LDA (VWN) gives orthorhombic MnNi (space group Pmma) (keeping the MnPt lattice) a density of states within about 0.4 eV of the Fermi level of 0.892 states/eV per atom and a largest spin moment on one atom of 3.567 μB.
r²SCAN gives Sr3N2 (space group C2/m) a calculated smallest direct gap of 1.263 eV.